According to DFT-PBEsol, Ga3PAs2 [P3m1, no. 156] has a Voigt–Reuss–Hill shear modulus of 46.24 GPa, an E_VRH of 114.8 GPa, a single-crystal elastic constant C11 of 143.4 GPa, a single-crystal elastic constant C12 of 43.23 GPa and a single-crystal elastic constant C13 of 34.73 GPa.